First-principles data

ωB97M-V/SMD//B3LYP-D4 with 12 explicit outer waters predicts that the aqueous half-reaction [CeF4(H2O)4] + e⁻ ⇌ [CeF4(H2O)4]⁻ (remark: the method's mean absolute error on like measurements is 0.19 V) has an E° vs SHE of 0.95 V.
r2SCAN-D4/SMD//B3LYP-D4 with no outer waters and a literature proton hydration energy predicts that the aqueous half-reaction [Co(C2H4NO2)(H2O)4]²⁺ + e⁻ ⇌ [Co(C2H4NO2)(H2O)4]⁺ (ligand, in any protonation state: glycinate) (remark: the same calculation in ωB97M-V/SMD missed its lab check; the method's mean absolute error on like measurements is 0.26 V) has an E° vs SHE of 0.97 V.
ωB97M-V/SMD//B3LYP-D4 with no outer waters and a literature proton hydration energy gives the aqueous half-reaction [Mn(NH3)4(H2O)2]³⁺ + e⁻ ⇌ [Mn(NH3)4(H2O)2]²⁺ (remark: this method missed its lab check; the method's mean absolute error on like measurements is 0.49 V) an E° vs SHE of 1.33 V.
r2SCAN-D4/SMD//B3LYP-D4 with no outer waters gives the aqueous half-reaction [VO(H2O)5]²⁺ + H⁺ + e⁻ ⇌ [V(OH)(H2O)5]²⁺ (remark: the same calculation in ωB97M-V/SMD missed its lab check; the method's mean absolute error on like measurements is 0.26 V) an E° vs SHE of 0.17 V.